r2SCAN run on BaLaNO (R3m) finished: cell volume per atom = 20 Å^3/atom
PBEsol run on LaTiNi2Zn (I-4m2) finished: cell volume per atom = 17 Å^3/atom